formula & symmetry & functional & result \\
\hline
triclinic CuSF & #2 & r2SCAN & elastic modulus c$_{11}$ 104 GPa; elastic modulus c$_{12}$ 52.0 GPa; elastic modulus c$_{13}$ 46.0 GPa; elastic modulus c$_{22}$ 117 GPa; elastic modulus c$_{23}$ 58.2 GPa; elastic modulus c$_{33}$ 120 GPa \\
triclinic RuAs$_{3}$O$_{9}$ & #2 & r2SCAN & elastic modulus c$_{24}$ -3.6 GPa; elastic modulus c$_{25}$ -10.9 GPa; elastic modulus c$_{26}$ -1.0 GPa; elastic modulus c$_{34}$ 12.5 GPa; elastic modulus c$_{35}$ -12.3 GPa; elastic modulus c$_{36}$ -4.4 GPa \\
monoclinic Sc-Ga-Bi compound Sc$_{8}$Ga$_{2}$Bi & #12 & r2SCAN & elastic modulus c$_{44}$ 47.1 GPa; elastic modulus c$_{55}$ 21.8 GPa; elastic modulus c$_{66}$ 54.6 GPa; elastic modulus c$_{15}$ -1.6 GPa; elastic modulus c$_{25}$ 11.1 GPa; elastic modulus c$_{35}$ -16.2 GPa \\
monoclinic C$_{16}$H$_{14}$Cl$_{2}$Cu$_{2}$N$_{2}$O$_{2}$ & #14 & r²SCAN+rVV10 & elastic modulus c$_{11}$ 31.7 GPa; elastic modulus c$_{12}$ 10.7 GPa; elastic modulus c$_{13}$ 15.4 GPa; elastic modulus c$_{22}$ 23.6 GPa; elastic modulus c$_{23}$ 15.4 GPa; elastic modulus c$_{33}$ 29.8 GPa \\
orthorhombic nickel ruthenium silicide (Ni$_{3}$RuSi$_{2}$) & #26 & r2SCAN & elastic modulus c$_{44}$ 63.1 GPa; elastic modulus c$_{55}$ 141 GPa; elastic modulus c$_{66}$ 82.4 GPa \\
Ag2Ga2TeSe3 & C2 & r²SCAN+rVV10 & elastic modulus c$_{46}$ -4.6 GPa \\
monoclinic Ba-Sr-Ca compound Ba$_{7}$Sr$_{4}$Ca & #12 & r2SCAN & elastic modulus c$_{11}$ 23.4 GPa; elastic modulus c$_{12}$ 3.9 GPa; elastic modulus c$_{13}$ 3.5 GPa; elastic modulus c$_{22}$ 23.0 GPa; elastic modulus c$_{23}$ 1.5 GPa; elastic modulus c$_{33}$ 25.1 GPa \\
monoclinic TlBaPS$_{4}$ & #11 & r²SCAN+rVV10 & elastic modulus c$_{44}$ 11.9 GPa; elastic modulus c$_{55}$ 14.5 GPa; elastic modulus c$_{66}$ 8.3 GPa; elastic modulus c$_{15}$ -8.9 GPa; elastic modulus c$_{25}$ 0.4 GPa; elastic modulus c$_{35}$ -0.3 GPa \\
monoclinic BaNp(PO$_{4}$)$_{2}$ & #15 & r2SCAN & elastic modulus c$_{11}$ 127 GPa; elastic modulus c$_{12}$ 47.8 GPa; elastic modulus c$_{13}$ 49.9 GPa; elastic modulus c$_{22}$ 165 GPa; elastic modulus c$_{23}$ 51.5 GPa; elastic modulus c$_{33}$ 115 GPa \\
hexagonal titanium ruthenium silicide (Ti$_{6}$RuSi$_{2}$) & #189 & r2SCAN & elastic modulus c$_{11}$ 244 GPa; elastic modulus c$_{12}$ 102 GPa; elastic modulus c$_{13}$ 105 GPa; elastic modulus c$_{33}$ 200 GPa; elastic modulus c$_{44}$ 85.4 GPa \\
C4H4Li2O6 & Cc & r²SCAN+rVV10 & elastic modulus c$_{11}$ 98.1 GPa; elastic modulus c$_{12}$ 38.0 GPa; elastic modulus c$_{13}$ 19.4 GPa; elastic modulus c$_{22}$ 64.8 GPa; elastic modulus c$_{23}$ 16.0 GPa; elastic modulus c$_{33}$ 34.9 GPa \\
monoclinic BaAg$_{2}$SiSe$_{2}$S$_{2}$ & #5 & r²SCAN+rVV10 & elastic modulus c$_{44}$ 22.2 GPa; elastic modulus c$_{55}$ 21.4 GPa; elastic modulus c$_{66}$ 22.0 GPa; elastic modulus c$_{15}$ -11.3 GPa; elastic modulus c$_{25}$ -9.4 GPa; elastic modulus c$_{35}$ -13.0 GPa \\
monoclinic niobium oxide (NbO$_{2}$) & #12 & r2SCAN & elastic modulus c$_{46}$ -6.0 GPa \\
rhombohedral Pd-Au-Sn compound PdAu$_{2}$Sn$_{4}$ & #166 & r2SCAN & elastic modulus c$_{11}$ 108 GPa; elastic modulus c$_{12}$ 76.5 GPa; elastic modulus c$_{13}$ 67.8 GPa; elastic modulus c$_{33}$ 121 GPa; elastic modulus c$_{44}$ 13.9 GPa; elastic modulus c$_{14}$ -0.5 GPa \\
ilmenite-type CaSnO$_{3}$ & - & r2SCAN & elastic modulus c$_{15}$ 14.5 GPa \\
hexagonal Hf-Rh-Pd-Al compound Hf$_{3}$RhPd$_{2}$Al$_{3}$ & #189 & r2SCAN & elastic modulus c$_{11}$ 187 GPa; elastic modulus c$_{12}$ 154 GPa; elastic modulus c$_{13}$ 128 GPa; elastic modulus c$_{33}$ 216 GPa; elastic modulus c$_{44}$ 75.2 GPa \\